Simulation summary

PBE0-D3(BJ)/SMD//B3LYP-D4 gives the reaction of the HF2⁻ anion with AlF2(H2O)–OAl(OH)2(H2O) (model compound for Al2O3) that cleaves the Al–O linkage in water (3 further explicit waters, etchant at 1 mol/L, a path on which the metal first binds the new group) (remark: this method missed its lab check; includes the metal's uptake of water; the metal may hold too few waters; forms with a further bridge, which can be much lower, were left out) a reactant-complex free energy at 25 °C, referenced to the free reactants of -13.5 kJ/mol, a ΔG_TS1 relative to the sum of the isolated reactants (Al–F bond making, T = 25 °C) of 4.4 kJ/mol, a ΔG for forming the first intermediate, with the bond unbroken and a new non-water ligand on the metal, from the separate reactants at 25 °C of -46.2 kJ/mol, a Gibbs free energy of TS2 (Al–F bond formation with H transfer) relative to the separated reactants at 25 °C of -22.5 kJ/mol, a ΔG of the second intermediate vs. separated reactants (bond intact, new ligand other than H2O on the metal, 25 °C) of -55.9 kJ/mol and a relative Gibbs energy of TS3 (Al-O scission, 25 °C, separated reactants = 0) of -30.9 kJ/mol.

r²SCAN-D4/SMD//B3LYP-D4 predicts that the aqueous cleavage of the Si-O bond of Si(OH)-O at a bridgehead of the cage Si(OSiH2O)3SiH (a cluster model of SiO2) by F⁻ (3 further explicit waters, etchant at 1 mol/L, associative path) (remark: this method missed its lab check) has a reactant-complex free energy at 25 °C, referenced to the free reactants of 13.5 kJ/mol, a ΔG_TS1 relative to the sum of the isolated reactants (Si–F bond making, T = 25 °C) of 45.0 kJ/mol, a Gibbs energy of the addition intermediate at 25 °C measured from the isolated reactants of 20.0 kJ/mol, a ΔG‡(TS2) with respect to the separated reactants for Si–O bond scission at 25 °C of 47.4 kJ/mol and a Gibbs free energy change from the separated reactants to the product complex at 25 °C of 11.2 kJ/mol.

PBE0-D3(BJ)/SMD//B3LYP-D4 gives the aqueous cleavage of the Zn-O bond of Zn(OH)(H2O)2-OZn(OH)(H2O)2 (a cluster model of an oxide of In, Ga, Zn or Sn, such as IGZO or ITO) by oxalic acid (3 further explicit waters, etchant at 1 mol/L, a path on which the metal first binds the new group) (remark: this method missed its lab check; includes the metal's uptake of water; the metal may hold too few waters; forms with a further bridge, which can be much lower, were left out) a reactant-complex free energy at 25 °C, referenced to the free reactants of -86.5 kJ/mol, a ΔG_TS1 relative to the sum of the isolated reactants (Zn–O bond making, T = 25 °C) of -68.8 kJ/mol, a ΔG for forming the first intermediate, with the bond unbroken and a new non-water ligand on the metal, from the separate reactants at 25 °C of -87.2 kJ/mol, a free energy of the second transition state (formation of the Zn–O bond) relative to the isolated reactants at 25 °C of -75.4 kJ/mol, a ΔG of the second intermediate vs. separated reactants (bond intact, new ligand other than H2O on the metal, 25 °C) of -97.4 kJ/mol and a relative Gibbs energy of TS3 (Zn-O scission, 25 °C, separated reactants = 0) of -77.2 kJ/mol.

ωB97M-V/C-PCM//B3LYP-D4 gives Si-O bond breaking by H3PO4(aq) in SiO2 modeled as a Si(OH)3-OSiH3 cluster (3 further explicit waters, etchant at 1 mol/L, associative path) (remark: this method missed its lab check) a reactant-complex free energy at 25 °C, referenced to the free reactants of 28.7 kJ/mol, a ΔG_TS1 relative to the sum of the isolated reactants (Si–O bond making, T = 25 °C) of 39.6 kJ/mol, a relative Gibbs energy of intermediate 1 (adduct, 25 °C, separated reactants = 0) of 36.4 kJ/mol, a Gibbs energy ΔG of the 2nd intermediate (addition complex) relative to the infinitely separated reactants at 25 °C of 70.9 kJ/mol and a Gibbs free energy change from the separated reactants to the product complex at 25 °C of 27.3 kJ/mol.

PBE0-D3(BJ)/SMD//B3LYP-D4 gives the aqueous cleavage of the Si-O bond of Si(OH)3-OSiH3 (a cluster model of SiO2) by NH2O⁻ (3 further explicit waters, etchant at 1 mol/L, associative path) (remark: this method missed its lab check) a reactant-complex free energy at 25 °C, referenced to the free reactants of -34.3 kJ/mol, a ΔG_TS1 relative to the sum of the isolated reactants (Si–O bond making, T = 25 °C) of 11.6 kJ/mol, a Gibbs energy of the addition intermediate at 25 °C measured from the isolated reactants of 4.0 kJ/mol, a ΔG‡(TS2) with respect to the separated reactants for Si–O bond scission at 25 °C of 32.2 kJ/mol and a Gibbs free energy change from the separated reactants to the product complex at 25 °C of -15.4 kJ/mol.

r²SCAN-D4/SMD//B3LYP-D4 predicts that hydrolytic cleavage of the silicon–germanium bond of the SiGe model compound Si(GeH3)(OH)2-GeH3 by H3O⁺ in aqueous acid (3 further explicit waters, etchant at 1 mol/L, direct path with no adduct) (remark: this method missed its lab check; probably too high, as the hydronium must stay beside the bond) has a reactant-complex free energy at 25 °C, referenced to the free reactants of 25.8 kJ/mol, a Gibbs free energy of the first transition state (Si–O formation, Si–Ge cleavage and H transfer) relative to the separated reactants at 25 °C of 117.2 kJ/mol, a G(intermediate) − G(separated reactants) at 25 °C (bond broken, new group on the center) of 97.2 kJ/mol and a Gibbs free energy change from the separated reactants to the product complex at 25 °C of -48.4 kJ/mol.

PBE0-D3(BJ)/SMD//B3LYP-D4 gives Ga-As bond breaking by HBr(aq) in GaAs modeled as a Ga(OH)2(H2O)-AsH2 cluster (3 further explicit waters, etchant at 1 mol/L, its parts already together, a path on which the metal first binds the new group) (remark: this method missed its lab check; includes the metal's uptake of water; the metal may hold too few waters) a reactant-complex free energy at 25 °C, referenced to the free reactants of -29.4 kJ/mol, a ΔG_TS1 relative to the sum of the isolated reactants (Ga–Br bond making, T = 25 °C) of -13.7 kJ/mol, a ΔG for forming the first intermediate, with the bond unbroken and a new non-water ligand on the metal, from the separate reactants at 25 °C of -51.4 kJ/mol, a relative Gibbs energy of TS2 (hydrogen transfer, 25 °C, separated reactants as zero) of 17.5 kJ/mol, a ΔG of the second intermediate vs. separated reactants (bond intact, new ligand other than H2O on the metal, 25 °C) of -8.2 kJ/mol and a Gibbs free energy change from the separated reactants to the product complex at 25 °C of -26.9 kJ/mol.

r²SCAN-D4/SMD//B3LYP-D4 gives the aqueous cleavage of the In-O bond of [In(OH)3-OSi(OH)3]⁻ (a cluster model of a silicate of In) by water (3 further explicit waters, in pure water, hydrolysis) (remark: this method missed its lab check; includes the metal's uptake of water; the metal may hold too few waters; forms with a further bridge, which can be much lower, were left out) a reactant-complex free energy at 25 °C, referenced to the free reactants of -14.6 kJ/mol, an activation free energy ΔG‡ for breaking the In-O bond at 25 °C (referenced to infinitely separated reactants) of 9.3 kJ/mol and a Gibbs free energy change from the separated reactants to the product complex at 25 °C of -2.2 kJ/mol.

PBE0-D3(BJ)/SMD//B3LYP-D4 predicts that Si-H bond cleavage in Si(SiH3)3-H (Si cluster model) by aqueous HF (3 further explicit waters, etchant at 1 mol/L, direct path with no adduct) (remark: this method missed its lab check) has a reactant-complex free energy at 25 °C, referenced to the free reactants of 31.5 kJ/mol, a G(TS) − ΣG(isolated reactants) at 25 °C for Si–F formation and Si–H scission with transfer of 4 H of 106.4 kJ/mol and a Gibbs free energy change from the separated reactants to the product complex at 25 °C of -2.5 kJ/mol.

ωB97M-V/C-PCM//B3LYP-D4 gives the aqueous cleavage of the Si-N bond of Si(OH)-NH at a corner of the cage Si4(NH)6, whose other corners bear H (a cluster model of silicon nitride) by HF2⁻ (3 further explicit waters, etchant at 1 mol/L, direct path with no adduct) (remark: this method missed its lab check) a reactant-complex free energy at 25 °C, referenced to the free reactants of 29.2 kJ/mol, a Gibbs free energy of the transition state (Si–F formation, Si–N cleavage) relative to the separated reactants at 25 °C of 57.8 kJ/mol and a Gibbs free energy change from the separated reactants to the product complex at 25 °C of -96.2 kJ/mol.

r²SCAN-D4/SMD//B3LYP-D4 predicts that the aqueous cleavage of the Sn-O bond of Sn(OH)3-OIn(OH)2(H2O) (a cluster model of an oxide of In, Ga, Zn or Sn, such as IGZO or ITO) by OH⁻ (3 further explicit waters, etchant at 1 mol/L, hydrolysis) (remark: this method missed its lab check; includes the metal's uptake of water; the metal may hold too few waters; forms with a further bridge, which can be much lower, were left out) has a reactant-complex free energy at 25 °C, referenced to the free reactants of -133.1 kJ/mol, an activation free energy ΔG‡ for breaking the Sn-O bond at 25 °C (referenced to infinitely separated reactants) of -91.9 kJ/mol and a Gibbs free energy change from the separated reactants to the product complex at 25 °C of -93.6 kJ/mol.

PBE0-D3(BJ)/SMD//B3LYP-D4 predicts that the aqueous cleavage of the Si-O bond of Si((CH2)3NH2)(OH)2-OSiH3 (a cluster model of a low-k film or a silane's monolayer) by F⁻ (3 further explicit waters, etchant at 1 mol/L, associative path) (remark: this method missed its lab check) has a reactant-complex free energy at 25 °C, referenced to the free reactants of 19.2 kJ/mol, a ΔG_TS1 relative to the sum of the isolated reactants (Si–F bond making, T = 25 °C) of 67.4 kJ/mol, a Gibbs energy of the addition intermediate at 25 °C measured from the isolated reactants of 59.3 kJ/mol, a ΔG‡(TS2) with respect to the separated reactants for Si–O bond scission at 25 °C of 79.7 kJ/mol and a Gibbs free energy change from the separated reactants to the product complex at 25 °C of 34.1 kJ/mol.

ωB97M-V/SMD//B3LYP-D4 gives the aqueous cleavage of the Si-N bond of Si(NH2)2F-NH2 (a cluster model of silicon nitride) by OH⁻ (3 further explicit waters, etchant at 1 mol/L, associative path) (remark: this method missed its lab check) a reactant-complex free energy at 25 °C, referenced to the free reactants of 31.5 kJ/mol, a Gibbs free energy of the first transition state (Si-O bond formation and H transfer) relative to the separated reactants at 25 °C of 63.8 kJ/mol, a relative Gibbs energy of intermediate 1 (adduct, 25 °C, separated reactants = 0) of 3.3 kJ/mol, a relative Gibbs energy of TS2 (hydrogen transfer, 25 °C, separated reactants as zero) of 11.4 kJ/mol, a Gibbs energy ΔG of the 2nd intermediate (addition complex) relative to the infinitely separated reactants at 25 °C of -3.0 kJ/mol and a Gibbs free energy of the third intermediate (adduct) relative to the separated reactants at 25 °C of -4.7 kJ/mol.

DLPNO-CCSD(T)/CBS//B3LYP-D4 plus ωB97M-V/SMD solvation gives the Si-Si bond-breaking attack of HF2⁻(aq) on the Si(SiH3)(OH)2-SiH3 cluster model of silicon (3 further explicit waters, etchant at 1 mol/L, associative path) (remark: this method missed its lab check) a reactant-complex free energy at 25 °C, referenced to the free reactants of 16.4 kJ/mol, a G(TS1) − ΣG(isolated reactants) at 25 °C (Si–F bond formation and 2 H transfers) of 56.2 kJ/mol, a relative Gibbs energy of intermediate 1 (adduct, 25 °C, separated reactants = 0) of 35.9 kJ/mol, a ΔG_TS2 (Si-Si breaking, T = 25 °C, relative to the free reactants) of 56.9 kJ/mol, a G(INT2) − G(separated reactants) at 25 °C (bond broken, new group on the center) of 45.0 kJ/mol and a Gibbs free energy change from the separated reactants to the product complex at 25 °C of -105.9 kJ/mol.

LC-ωPBE-D3(BJ)/SMD//B3LYP-D4 gives the oxidation by H2O2 in water of the Si–Ge bond in SiGe under native oxide (modeled as a Si(OSiH3)3-GeH3 cluster) (3 further explicit waters, etchant at 1 mol/L, multistep oxidation) (remark: this method missed its lab check) a reactant-complex free energy at 25 °C, referenced to the free reactants of 34.0 kJ/mol, a Gibbs energy of the addition intermediate at 25 °C measured from the isolated reactants of 107.6 kJ/mol, a Gibbs energy of the second transition state relative to the separated reactants (Ge-O forms, Si-Ge breaks, O-O breaks and 2 H transfers, 25 °C) of 115.6 kJ/mol and a Gibbs free energy change from the separated reactants to the product complex at 25 °C of -436.6 kJ/mol.

LC-ωPBE-D3(BJ)/SMD//B3LYP-D4 gives the aqueous cleavage of the Ge-Sn bond of GeF3-SnH3 (a cluster model of GeSn) by water (3 further explicit waters, in pure water, associative path) (remark: this method missed its lab check) a reactant-complex free energy at 25 °C, referenced to the free reactants of 27.4 kJ/mol, a relative Gibbs energy of intermediate 1 (adduct, 25 °C, separated reactants = 0) of 42.9 kJ/mol, a relative Gibbs energy of TS2 at 25 °C (Ge-Sn cleavage and 2 H transfers, separated reactants set to zero) of 181.1 kJ/mol, a G(INT2) − G(separated reactants) at 25 °C (bond broken, new group on the center) of 168.3 kJ/mol, a TS3 free energy referenced to the free reactants (H transfer, 25 °C) of 172.3 kJ/mol and a Gibbs free energy change from the separated reactants to the product complex at 25 °C of 34.1 kJ/mol.

ωB97M-V/C-PCM//B3LYP-D4 gives aqueous Si–N bond cleavage in Si(NH2)3-NHSiH3 (Si3N4 cluster model) by H2O with the assistance of HF (3 further explicit waters, etchant at 1 mol/L, associative path) (remark: this method missed its lab check) a reactant-complex free energy at 25 °C, referenced to the free reactants of 9.6 kJ/mol, a ΔG_TS1 relative to the sum of the isolated reactants (Si–O bond making, T = 25 °C) of 34.3 kJ/mol, a relative Gibbs energy of intermediate 1 (adduct, 25 °C, separated reactants = 0) of 29.2 kJ/mol, a Gibbs energy ΔG of the 2nd intermediate (addition complex) relative to the infinitely separated reactants at 25 °C of -3.3 kJ/mol, a TS3 free energy referenced to the free reactants (H transfer, 25 °C) of 30.5 kJ/mol and a Gibbs free energy of the third intermediate (adduct) relative to the separated reactants at 25 °C of -14.6 kJ/mol.

r²SCAN-D4/SMD//B3LYP-D4 predicts that the aqueous cleavage of the Si-O bond of Si(OH)3-OSO2OH (a cluster model of SiO2 in sulfuric acid) by H3PO4 (3 further explicit waters, etchant at 1 mol/L, associative path) (remark: this method missed its lab check) has a reactant-complex free energy at 25 °C, referenced to the free reactants of -37.2 kJ/mol, a ΔG_TS1 relative to the sum of the isolated reactants (Si–O bond making, T = 25 °C) of 3.9 kJ/mol, a Gibbs energy of the addition intermediate at 25 °C measured from the isolated reactants of -3.8 kJ/mol and a Gibbs free energy change from the separated reactants to the product complex at 25 °C of -41.2 kJ/mol.

LC-ωPBE-D3(BJ)/SMD//B3LYP-D4 gives the aqueous oxidation of the Ge-Ge bond of GeH(GeH3)(OH)-GeH3 (a cluster model of germanium) by H2O2 (3 further explicit waters, etchant at 1 mol/L, multistep oxidation) (remark: this method missed its lab check) a reactant-complex free energy at 25 °C, referenced to the free reactants of 22.1 kJ/mol, a G(TS1) − ΣG(isolated reactants) at 25 °C (Ge–O bond formation and 2 H transfers) of 108.6 kJ/mol, a Gibbs energy of the addition intermediate at 25 °C measured from the isolated reactants of 99.0 kJ/mol, a Gibbs free energy of TS2 (Ge–O bond formation, Ge–Ge and O–O bond cleavage) relative to the separated reactants at 25 °C of 173.1 kJ/mol and a Gibbs free energy change from the separated reactants to the product complex at 25 °C of -354.5 kJ/mol.

PBE0-D3(BJ)/SMD//B3LYP-D4 gives the aqueous reaction Si(NHSiH3)(OH)2-NHSiH3 + HF2⁻ (Si–N scission, SiN_x cluster model) (3 further explicit waters, etchant at 1 mol/L, associative path) (remark: this method missed its lab check) a reactant-complex free energy at 25 °C, referenced to the free reactants of 7.7 kJ/mol, a ΔG_TS1 relative to the sum of the isolated reactants (Si–F bond making, T = 25 °C) of 58.8 kJ/mol, a Gibbs energy of the addition intermediate at 25 °C measured from the isolated reactants of 10.3 kJ/mol, a ΔG‡(TS2) with respect to the separated reactants for Si–N bond scission at 25 °C of 15.6 kJ/mol and a Gibbs free energy change from the separated reactants to the product complex at 25 °C of -14.1 kJ/mol.

ωB97M-V/C-PCM//B3LYP-D4 predicts that the Si-Si bond-breaking attack of HF2⁻(aq) on the Si(OH)F2-SiH3 cluster model of silicon (3 further explicit waters, etchant at 1 mol/L, associative path) (remark: this method missed its lab check) has a reactant-complex free energy at 25 °C, referenced to the free reactants of 18.7 kJ/mol, a Gibbs free energy of the first transition state (Si-F bond formation and H transfer) relative to the separated reactants at 25 °C of 21.1 kJ/mol, a relative Gibbs energy of intermediate 1 (adduct, 25 °C, separated reactants = 0) of 0.1 kJ/mol, a relative free energy ΔG of transition state 2 (Si–F bond making accompanied by 3 H transfers) at 25 °C with the separated reactants taken as zero of 42.4 kJ/mol, a Gibbs energy ΔG of the 2nd intermediate (addition complex) relative to the infinitely separated reactants at 25 °C of -7.3 kJ/mol and a Gibbs energy of the third transition state relative to the separated reactants (Si-Si breaks, 25 °C) of 52.9 kJ/mol.

ωB97M-V/C-PCM//B3LYP-D4 predicts that the reaction of the NH2O⁻ anion with Si(OSiH3)2F–OSiH3 (model compound for SiO2) that cleaves the Si–O linkage in water (3 further explicit waters, etchant at 1 mol/L, associative path) (remark: this method missed its lab check) has a reactant-complex free energy at 25 °C, referenced to the free reactants of 23.2 kJ/mol, a Gibbs free energy of the first transition state (Si-O bond formation and H transfer) relative to the separated reactants at 25 °C of 38.2 kJ/mol, a relative Gibbs energy of intermediate 1 (adduct, 25 °C, separated reactants = 0) of -44.7 kJ/mol, a free energy of the second transition state (formation of the Si–O bond) relative to the isolated reactants at 25 °C of 9.2 kJ/mol, a Gibbs energy ΔG of the 2nd intermediate (addition complex) relative to the infinitely separated reactants at 25 °C of -13.5 kJ/mol and a relative Gibbs energy of TS3 (Si-O scission, 25 °C, separated reactants = 0) of 21.6 kJ/mol.

ωB97M-V/SMD//B3LYP-D4 gives the cleavage of the SiF-Si bond beneath the dimer of the H-capped Si9 cage model of Si(100) by OH⁻ in water (3 further explicit waters, etchant at 1 mol/L, associative path) (remark: this method missed its lab check) a reactant-complex free energy at 25 °C, referenced to the free reactants of 34.0 kJ/mol, a Gibbs free energy of the first transition state (Si-O bond formation and H transfer) relative to the separated reactants at 25 °C of 38.2 kJ/mol, a relative Gibbs energy of intermediate 1 (adduct, 25 °C, separated reactants = 0) of -27.2 kJ/mol, a ΔG_TS2 (Si-Si breaking, T = 25 °C, relative to the free reactants) of -5.3 kJ/mol, a G(INT2) − G(separated reactants) at 25 °C (bond broken, new group on the center) of -15.8 kJ/mol and a TS3 free energy referenced to the free reactants (H transfer, 25 °C) of -4.3 kJ/mol.

PBE0-D3(BJ)/SMD//B3LYP-D4 predicts that the cleavage of the Ge–O bond by aqueous F⁻ in the GeCl3-OGeH3 cluster model of GeO2 (3 further explicit waters, etchant at 1 mol/L, associative path) (remark: this method missed its lab check) has a reactant-complex free energy at 25 °C, referenced to the free reactants of 41.9 kJ/mol, a relative Gibbs energy of intermediate 1 (adduct, 25 °C, separated reactants = 0) of 0.7 kJ/mol, a free energy of the second transition state (formation of the Ge–O bond) relative to the isolated reactants at 25 °C of 18.8 kJ/mol, a Gibbs energy ΔG of the 2nd intermediate (addition complex) relative to the infinitely separated reactants at 25 °C of 6.4 kJ/mol, a relative free energy of TS3 (3 H transfers, 25 °C, isolated reactants = 0) of 21.0 kJ/mol and a Gibbs free energy of the third intermediate (adduct) relative to the separated reactants at 25 °C of 3.4 kJ/mol.

r²SCAN-D4/SMD//B3LYP-D4 predicts that the aqueous Ge(GeH3)(OH)2-H + OH⁻ reaction (Ge–H scission in a cluster model of Ge) (3 further explicit waters, etchant at 1 mol/L, associative path) (remark: this method missed its lab check) has a reactant-complex free energy at 25 °C, referenced to the free reactants of 6.7 kJ/mol, a ΔG_TS1 relative to the sum of the isolated reactants (Ge–O bond making, T = 25 °C) of 33.7 kJ/mol, a relative Gibbs energy of intermediate 1 (adduct, 25 °C, separated reactants = 0) of 19.2 kJ/mol, a ΔG‡(TS2) with respect to the separated reactants for Ge–H bond scission at 25 °C of 85.3 kJ/mol, a G(INT2) − G(separated reactants) at 25 °C (bond broken, new group on the center) of 70.2 kJ/mol and a relative free energy of TS3 (2 H transfers, 25 °C, isolated reactants = 0) of 76.2 kJ/mol.

DLPNO-CCSD(T)/CBS//B3LYP-D4 plus ωB97M-V/SMD solvation predicts that aqueous-phase Si–H bond breaking induced by F⁻ in the Si(SiH3)2(OH)–H cluster representing Si (3 further explicit waters, etchant at 1 mol/L, associative path) (remark: this method missed its lab check) has a reactant-complex free energy at 25 °C, referenced to the free reactants of 23.9 kJ/mol, a ΔG_TS1 relative to the sum of the isolated reactants (Si–F bond making, T = 25 °C) of 50.7 kJ/mol, a Gibbs energy of the addition intermediate at 25 °C measured from the isolated reactants of 39.9 kJ/mol, a Gibbs free energy of TS2 (Si–H cleavage and 2 H transfers) relative to the separated reactants at 25 °C of 94.1 kJ/mol and a Gibbs free energy change from the separated reactants to the product complex at 25 °C of -40.0 kJ/mol.

r²SCAN-D4/SMD//B3LYP-D4 gives Si–F bond cleavage in SiH3-F via acid hydrolysis with H3O⁺ in water (3 further explicit waters, etchant at 1 mol/L, associative path) (remark: this method missed its lab check; probably too high, as the hydronium must stay beside the bond) a reactant-complex free energy at 25 °C, referenced to the free reactants of 30.8 kJ/mol, a Gibbs energy of the addition intermediate at 25 °C measured from the isolated reactants of 46.3 kJ/mol, a ΔG(separated reactants → TS2) for Si–F bond cleavage with transfer of hydrogen at 25 °C of 69.7 kJ/mol and a Gibbs free energy change from the separated reactants to the product complex at 25 °C of 50.5 kJ/mol.

LC-ωPBE-D3(BJ)/SMD//B3LYP-D4 predicts that the rupture of the Si–Si bond in Si(SiH3)F2-SiH3 (a cluster representing silicon) by hydrolysis in aqueous medium with NH3 as promoter (3 further explicit waters, etchant at 1 mol/L, associative path) (remark: this method missed its lab check) has a reactant-complex free energy at 25 °C, referenced to the free reactants of 19.1 kJ/mol, a G(TS1) − ΣG(isolated reactants) at 25 °C (Si–O bond formation and 2 H transfers) of 29.2 kJ/mol, a Gibbs energy of the addition intermediate at 25 °C measured from the isolated reactants of -22.2 kJ/mol, a ΔG(separated reactants → TS2) at 25 °C (H transfer with Si–Si bond breaking) of 39.6 kJ/mol and a Gibbs free energy change from the separated reactants to the product complex at 25 °C of -123.9 kJ/mol.

ωB97M-V/C-PCM//B3LYP-D4 predicts that hydrolytic cleavage of the silicon–oxygen bond of the SiO2 model compound SiF3-OSi(OH)3 by H3O⁺ in aqueous acid (3 further explicit waters, etchant at 1 mol/L, associative path) (remark: this method missed its lab check; probably too high, as the hydronium must stay beside the bond) has a reactant-complex free energy at 25 °C, referenced to the free reactants of 38.0 kJ/mol, a ΔG_TS1 relative to the sum of the isolated reactants (Si–O bond making, T = 25 °C) of 59.3 kJ/mol, a relative Gibbs energy of intermediate 1 (adduct, 25 °C, separated reactants = 0) of 52.7 kJ/mol, a relative Gibbs energy of TS2 (2 H transfers, 25 °C, separated reactants = 0) of 69.9 kJ/mol, a Gibbs energy ΔG of the 2nd intermediate (addition complex) relative to the infinitely separated reactants at 25 °C of 72.9 kJ/mol and a TS3 free energy referenced to the free reactants (H transfer, 25 °C) of 83.0 kJ/mol.

ωB97M-V/C-PCM//B3LYP-D4 predicts that the aqueous cleavage of the Si-N bond of Si(OH)3-NHSiH3 (a cluster model of silicon nitride) by water (helped by acetic acid) (3 further explicit waters, etchant at 1 mol/L, associative path) (remark: this method missed its lab check) has a reactant-complex free energy at 25 °C, referenced to the free reactants of 14.6 kJ/mol, a ΔG_TS1 relative to the sum of the isolated reactants (Si–O bond making, T = 25 °C) of 51.7 kJ/mol, a relative Gibbs energy of intermediate 1 (adduct, 25 °C, separated reactants = 0) of 31.3 kJ/mol, a Gibbs energy ΔG of the 2nd intermediate (addition complex) relative to the infinitely separated reactants at 25 °C of 22.1 kJ/mol, a relative Gibbs energy of TS3 (Si-N scission, 25 °C, separated reactants = 0) of 25.3 kJ/mol and a Gibbs free energy change from the separated reactants to the product complex at 25 °C of -16.8 kJ/mol.

ωB97M-V/C-PCM//B3LYP-D4 gives acidic Si-O hydrolysis of Si(OH)3-OGa(OH)2(H2O) (Ga silicate cluster) with H3O⁺(aq) (3 further explicit waters, etchant at 1 mol/L, associative path) (remark: this method missed its lab check; includes the metal's uptake of water; the metal may hold too few waters; forms with a further bridge, which can be much lower, were left out) a reactant-complex free energy at 25 °C, referenced to the free reactants of -13.7 kJ/mol, a relative Gibbs energy of intermediate 1 (adduct, 25 °C, separated reactants = 0) of 47.8 kJ/mol, a relative Gibbs energy of TS2 (hydrogen transfer, 25 °C, separated reactants as zero) of 48.5 kJ/mol, a Gibbs energy ΔG of the 2nd intermediate (addition complex) relative to the infinitely separated reactants at 25 °C of 40.3 kJ/mol, a relative Gibbs energy of TS3 (Si-O scission, 25 °C, separated reactants = 0) of 41.5 kJ/mol and a Gibbs free energy change from the separated reactants to the product complex at 25 °C of 12.2 kJ/mol.

LC-ωPBE-D3(BJ)/SMD//B3LYP-D4 predicts that neutral Ga–As bond hydrolysis in Ga(OH)2(H2O)–AsH2 (GaAs cluster model) in water (2 further explicit waters, in pure water, hydrolysis) (remark: this method missed its lab check; includes the metal's uptake of water; the metal may hold too few waters) has a reactant-complex free energy at 25 °C, referenced to the free reactants of 1.2 kJ/mol, a free energy of activation for step 1 (hydrogen transfer) relative to the separate reactants at 25 °C of 65.0 kJ/mol, a G(intermediate) − G(separated reactants) at 25 °C (bond intact, no new metal-bound group other than water) of 16.5 kJ/mol and a Gibbs free energy change from the separated reactants to the product complex at 25 °C of 7.3 kJ/mol.